According to r2SCAN+rVV10, one H2O molecule in phosphosilicate glass (PSG) with P:Si = 1:8 (Si₃₂P₄O₇₄ model) (passing through a ring of 8 Si and 8 O at one periodic cell's bottleneck, centred 1.46 Å from the nearest atom of the undisturbed structure, closest contact 1.56 Å between H of the gas and O of the glass) (remark: the glass is a bond-switching model; a lower path may be missing) has a diffusion jump length λ of 3.8 Å, a max net atomic shift over the hop (glass atoms only) of 0.6 Å, an energy barrier for that single jump from its higher-energy side at coarser settings of 0.29 eV and a diffusion barrier of that individual hop from its more stable site, with coarser settings of 0.62 eV.
At the DFT (PBEsol) level, diffusion of interstitial Ta in zinc-blende GeSi (F4̄3m) (an ordered alloy, path: the lowest for long-range travel, charge 0) (remark: a change of spin could lower the barrier; not checked against measurements) shows a ΔP_min, lowest principal value of the transition-state elastic dipole tensor less the orientational average of the ground-state one (P > 0 for expansion) of 7.3 eV, an intermediate principal value of the saddle-point elastic dipole tensor relative to the orientation-averaged ground state (positive = expansive) of 7.3 eV and a maximum eigenvalue of the elastic dipole difference P_saddle − ⟨Pgs⟩, with ⟨ ⟩ the average over orientations (positive = expansive) of 11.8 eV.
At the PBEsol + Landauer transport level, the fcc Cu Σ11 (332)[11̄0] symmetric tilt GB with S at the boundary (interstitial occupancy, solute areal density of 0.83×10¹⁴ cm⁻²) (remark: the same calculation in r2SCAN missed its lab check on pure metals' clean boundaries; may not be converged) shows an added area-specific resistance vs. the undoped boundary of 0.093 fΩ m², an area-normalized resistance of 0.275 fΩ m², a ⟨R⟩, average electron reflection probability of 23.6 % and a specific Landauer conductance (per unit area) of 0.8571 ×10¹⁵ S/m².
According to LAK on r2SCAN geometries, an O atom (bonded to 3 In and 1 Zn; 3.44 Å from the defect) at interstitial H (charge -1; as a hydroxyl; nearest metals Zn at 2.6 Å, In at 2.7 Å, In at 2.8 Å, Zn at 2.9 Å and In at 3.1 Å) in amorphous In-Zn oxide (In:Zn = 2:1) (remark: such values missed their lab check; a learned potential made the glass; it may ionize in a larger cell; metals trap two of the electrons, and in HSE06 such forms are almost never as stable as charge +1) has a C_Q(¹⁷O) of 1.28 MHz.
At the r2SCAN with semicore states level, an O atom (bonded to 2 In, 1 Ga and 1 Zn at 1.96 to 2.26 Å) in amorphous InGaZnO4 (cooled at 3 K/ps) (defect-free, quenched sample 5) (remark: such values missed their lab check; a learned potential made the glass; the sign means little, as η is near 1) shows a C_Q(¹⁷O) of -2.02 MHz.
According to rev-vdW-DF2, the reaction RuO2* → RuO* + O* on Ru(0001) precovered with 15.7 Si per nm² (1.02 nm² cell) (remark: this method missed its lab check on clean surfaces' barriers; the layer is metastable; no saddle was found on the path) has a barrier along the proposed path, relative to the adsorbed reactant of 0.09 eV, a height of the proposed path's energy maximum above the individually adsorbed products of 0.47 eV and a top of the proposed energy profile, with the gas-phase reactant as the zero of energy of -6.26 eV.
At the CCSD(T)//ωB97X-D3(BJ) level, dissociative electron attachment to gas-phase TaH₅ yielding TaH₄⁻ + H (remark: not checked against measurements) shows a 0 K thermochemical threshold energy of 1.40 eV.
At the ωB97X-D3(BJ) level, gaseous ZrCl2Br (name: bromodichlorozirconium) shows an E_ZPE of 0.083 eV.
At the LDA on r2SCAN+rVV10 geometries level, a polar o-phase (Pca21) HfO₂ (111) film with 5 layers of metal ions and vacuum on both sides (polar along c, each face carrying 1 HCl per 45 Å² surface cell) (remark: not checked against measurements; sensitive to the arrangement of H) shows an E_vac(P+ face) − E_vac(P− face) of -2.12 eV.
At the vdW-DF2 level, atomic chlorine adsorbed on the clean (111) facet of Pd (0.95 adsorbates per nm²) shows a shortest bond from adsorbate Cl to surface Pd of 2.54 Å.
According to PBEsol + Boltzmann transport, Ta/RuAl(110), CsCl-type substrate, one adsorbed Ta atom per cell (surface cell area 101 Å²) (remark: the same calculation in r2SCAN missed its lab check on pure metals) has a degree of diffuse electron scattering, 1 - p (0 when purely specular) of 0.652, a resistivity size-effect coefficient per surface, Δρ × t, thick-film limit, average over current directions of 7.09 μΩ cm nm, a dρ/d(1/t) per surface in the thick-film limit, J ∥ [001] of 2.76 μΩ cm nm, a dρ/d(1/t) per surface in the thick-film limit, J ∥ [11̄0] of 11.43 μΩ cm nm, a non-specular (diffuse) scattering cross section per defect of 23.4 Å² and a Δ(ρt)/nd with nd in nm⁻² (clean surface as reference) of 2.54 μΩ cm nm.
According to r2SCAN-D4/SMD//B3LYP-D4 with no outer waters, the aqueous conversion of [MoCl(OH)3(H2O)2] (distorted octahedral, triplet) to [MoCl(OH)3(H2O)] (trigonal bipyramidal, triplet) (atom balance closed with H2O(liq)) (remark: not checked against measurements) has a standard Gibbs energy change (ΔG°, 25 °C) of -0.2 kJ mol⁻¹.
According to DFT (r2SCAN), Ni on the C site in 4H-carborundum (P6₃mc) (site 2a, first coordination shell 4 × Si, average site–Si distance 1.89 Å) has a N_unpaired (q = +2) of 0.0, a N_unpaired (q = +1) of 1 and a Ni local moment for q = +1 (PAW sphere) of 0.16 Bohr magnetons.
At the rev-vdW-DF2 level, an ordered monolayer of the thiol C7H8S (R-SH → RS* + H*, R = benzyl, H* on a surface anion) on uncoated Cu₂O(111) substrate (Γ = 4.84 molecules nm⁻², 3/cell) (remark: not checked against measurements; a non-stoichiometric surface may be more stable; the molecules pull a cation off the surface, and may etch it) shows a grafting energy per molecule from the vapour onto the ungrafted surface (favourable when negative) of -2.00 eV and a grafting energy per unit area from the vapour onto the ungrafted surface (negative = favourable) of -9.7 eV/nm².
At the r2SCAN with HSE06 band edges level, a Ti interstitial in cubic boron monoarsenide (under the most favourable growth conditions for the dopant, Δμ_Ti = -2.88 eV relative to the elemental phase) (remark: a lower state may be missing; not checked against measurements) shows a defect formation energy of the +2 charge state for EF at the valence band edge of 5.37 eV, a defect formation energy of the +1 charge state for EF at the valence band edge of 5.65 eV, a defect formation energy of the 0 charge state for EF at the valence band edge of 6.90 eV, a defect formation energy of the -1 charge state for EF at the valence band edge of 8.51 eV, a defect formation energy of the -2 charge state for EF at the valence band edge of 10.89 eV and a formation energy ΔEf with the Fermi level at the center of the bandgap of 6.57 eV.
At the r2SCAN-D4//ωB97X-D3(BJ) level, the gas-phase dissociative electron attachment e⁻ + Ta(vinyl)Cl4 → Ta(vinyl)Cl3⁻ (rearranged) + Cl (remark: not checked against measurements) shows a 0 K thermochemical threshold energy of 1.68 eV.
According to DD-PBE0 + transition-state theory with r2SCAN prefactors, oxygen vacancy in amorphous In–Ga–Zn–O (In:Ga:Zn = 1:3:2) (S2 (168-atom structural model)) (remark: a learned potential made the glass; not checked against measurements) has a lg(D / cm² s⁻¹) at 100 °C, Fermi level at EC, with trapping at charge 0 of -39.1, a lg(D / cm² s⁻¹) at 200 °C, Fermi level at EC, with trapping at charge 0 of -30.9, a lg(D / cm² s⁻¹) at 300 °C, Fermi level at EC, with trapping at charge 0 of -25.6 and a lg(D / cm² s⁻¹) at 400 °C, Fermi level at EC, with trapping at charge 0 of -21.8.
According to HSE06-D3(BJ)//r2SCAN+rVV10, the reaction O-H* + TiF4 → O-TiF3* + HF (first ligand exchange) on α-cristobalite SiO₂(101) with a single-silanol surface concentration of 4.9 × 10¹⁴ cm⁻² (simulation cell of area 1.63 nm²) has a calculated thin-slab Eg including surface states prior to reaction of 7.75 eV, a pre-reaction HOMO level of the slab relative to E_vac of -9.19 eV, a vacuum-referenced LUMO level of the slab prior to the reaction of -1.44 eV, a calculated E_gap (thin slab, incl. surface states, TS) of 6.13 eV, a calculated gap between the highest occupied and lowest unoccupied levels of the reacted thin slab (surface states included, any gaseous product removed) of 5.88 eV and a highest occupied level of the slab relative to the vacuum level after the reaction and removal of any gaseous product of -9.33 eV.
At the r2SCAN+rVV10 level, the etch step (*Si)(*SiH)2SiH + HCl(g) → (*SiH)2SiHCl + *SiH (HCl breaking the Si-Si back bond) on hydrogen-terminated silicon (110) with one Si-H bond per top-layer atom (in-plane cell area of 1.25 nm²) shows a new Si-Cl bond length in the product of 2.08 Å and a new Si-H bond length in the product of 1.49 Å.
According to transition-state theory on r2SCAN+rVV10, a single Ru adatom on Mo(110) with Ir in a quarter of its top layer (remark: not checked against measurements; the added element's arrangement is assumed) has a single-path hopping rate in the most favourable direction at 25 °C of 0.0028 s⁻¹, a single-path hopping rate in the most favourable direction at 100 °C of 2.8 s⁻¹, a single-path hopping rate in the most favourable direction at 250 °C of 7200 s⁻¹ and a single-path hopping rate in the most favourable direction at 400 °C of 560000 s⁻¹.
According to transition-state theory on r2SCAN+rVV10, the reaction MoCl5 → MoCl4* + Cl* at a full inhibitor layer of butylphosphonic acid (bound by BuPO3H2 + OH* → PC4H10O3* + H2O; 5.4 per nm²) on a-Al₂O₃ (7.2 OH/nm²) (cell footprint 1.11 nm², gas pressure set to 10 Pa) (remark: not checked against measurements; from a constrained structure, not a true saddle; one patch of a glass that a learned potential made; the reference layer relaxed to a lower form; the slab has a lower form; with estimated vibrations) has a log10 of the pre-exponential factor for the reaction from the adsorbed state in s⁻¹ at 400 °C of 10.3 and a log10 k_fwd (k_fwd in s⁻¹, adsorbed reactant) at 400 °C of -61.6.
At the B2GP-PLYP-D3(BJ)//ωB97X-D3(BJ) level, gaseous ZrCl3(OPh) (name: trichloro(phenoxo)zirconium) (remark: not checked against measurements) shows an ionization energy without geometry relaxation of 9.01 eV, an adiabatic IP of 8.58 eV, an E(neutral) − E(anion) with both at the neutral equilibrium geometry of 0.44 eV, an AEA of 1.22 eV and an anion VDE of 2.07 eV.
At the B2GP-PLYP-D3(BJ)//ωB97X-D3(BJ) level, the gas-phase dissociative electron attachment e⁻ + InMe2(nBu) → InMe(nBu)⁻ + CH3 (remark: not checked against measurements) shows a 0 K thermochemical threshold energy of 1.38 eV.
At the r2SCAN+rVV10 level, monoclinic (P21/c) HfO2 with Eu on 12.5% of the cation sites and compensating vacancies on 3.12% of the O sites (stress-free, one quasi-random Hf28Eu4O62 cell) shows an average clamped static dielectric constant of 17.4, a lowest principal clamped static permittivity ε^S of 14.9, an intermediate principal clamped static permittivity ε^S of 17.9 and a highest principal component of the static clamped-strain permittivity of 19.3.